DFT results

TlNpH2F8 (space group P-1) / r2SCAN+rVV10 / distance between the nearest hydrogen and fluorine atoms: 0.97 Å / distance between the nearest neptunium and fluorine atoms: 2.03 Å / distance between the nearest thallium and fluorine atoms: 2.78 Å
Sr-Ni-Rh compound Sr$_3$Ni$_2$Rh$_7$ (space group No. 166) / r²SCAN / enthalpy of formation: -0.18 eV/atom
Ca-Cu-Au compound Ca$_3$Cu$_2$Au$_4$ (space group No. 12) / r²SCAN (remark: metallic, and in good metals electrons carry most of the heat) / ratio of bulk to shear moduli (K/G): 3.06 / v$_l$: 3.34 km s⁻¹ / transverse elastic wave velocity v$_t$: 1.59 km s⁻¹ / mean acoustic wave velocity: 1.79 km s⁻¹ / Debye temperature (Θ$_D$): 193 K / κ$_L$,min: 0.47 W/m·K
rubidium sodium molybdenum fluoride Rb$_2$NaMoF$_6$ (space group No. 225) / r2SCAN+U / net magnetization: 0.22 T
Ba4 Cl5 P1 (space group No. 71) / r2SCAN+rVV10 shifted to the HSE06 gap / computed absorption edge offset above E$_g$: 0.06 eV / direct absorption edge (α = 10 μm⁻¹): 3.11 eV / linear absorption coefficient (direct transitions, 589 nm): 0.00 per μm / limiting efficiency of a 0.5-micrometre-thick solar cell based on the direct absorption spectrum: 14.0 %
CaIrCuSi2 (space group I-4m2) / r²SCAN / unscreened free-carrier plasma energy ħω_p: 5.13 eV / lowest of the three principal unscreened plasma energies: 4.82 eV / lowest plasmon frequency: 17.16 eV / −Re(ε)/Im(ε) at a wavelength of 633 nm: 1.1 / total solar absorptance of an opaque surface: 37 % / visible light transmission (VLT) through a 10 nm film: 49 %
F4 Li1 O1 V1 (space group No. 14) / r²SCAN / abs(C$_Q$) for V: 2.34 MHz / frequency of the uppermost V NQR line: 0.474 MHz / V$_{zz}$ at the O nucleus: 1.11 ×10²¹ V/m² / O quadrupolar asymmetry parameter η$_Q$: 0.84 / abs(C$_Q$) for O: 0.686 MHz / frequency of the uppermost O NQR line: 0.186 MHz
KTl2MnBr6 (space group P-1) / r2SCAN+U+rVV10 shifted to the HSE06 gap / refractive index n (λ → ∞): 2.27 / high-frequency dielectric constant: 5.15 / real refractive index (589 nm): 1.79 / double refraction at long wavelengths: 0.503 / Δn(589 nm): 0.432 / direct absorption edge (α = 1 μm⁻¹): 1.09 eV
Sc-Pd-Ga compound Sc$_5$Pd$_2$Ga$_5$ (space group No. 71) / r²SCAN / imaginary part of the dielectric constant due to interband transitions at 0.5 eV: 60 / imaginary part of the dielectric constant due to interband transitions at 0.75 eV: 33 / imaginary part of the dielectric constant due to interband transitions at 1 eV: 30 / imaginary part of the dielectric constant due to interband transitions at 1.25 eV: 27 / imaginary part of the dielectric constant due to interband transitions at 1.5 eV: 23 / imaginary part of the dielectric constant due to interband transitions at 2 eV: 21
Ca1 Mg1 O8 S2 (space group No. 164) / r2SCAN shifted to the HSE06 gap / refractive index perpendicular to the c axis at 589 nm: 1.60 / n$_c$(589 nm): 1.61
Li2AgPuCl6 (space group R3) / r²SCAN / n-type DOS effective mass: 25 m0 / N$_C$ (300 K): 3e+21 per cm³ / energy offset of the next same-spin conduction band: 0.00 eV / ΔE from CBM to opposite-spin CBM: 1.65 eV / hole DOS mass m$_{dh}$: 26 m0 / hole effective density of states (Nv) at 300 K: 3.3e+21 per cm³
calcium magnesium bismuth iodide CaMgBiI (space group No. 166) / r2SCAN+rVV10 shifted to the HSE06 gap / computed absorption edge offset above E$_g$: 0.37 eV / direct absorption edge (α = 10 μm⁻¹): 2.87 eV / linear absorption coefficient (direct transitions, 589 nm): 0.00 per μm / limiting efficiency of a 0.5-micrometre-thick solar cell based on the direct absorption spectrum: 14.0 %